Simulation summary

| Crystal | Symmetry | Functional | G [GPa] | Elastic modulus (E) [GPa] | Lateral contraction ratio ν | Density [g/cm3] | Bulk modulus B [GPa] | Universal anisotropic index |
|---|---|---|---|---|---|---|---|---|
| Y3Zr3IrTe2 | P-62m | r²SCAN | 47.6 | 120 | 0.26 | 7.45 | 83.1 | 0.46 |
| ZrCu2Ge2 | I4/mmm | r²SCAN | 40.1 | 109 | 0.36 | 7.84 | 134 | 0.53 |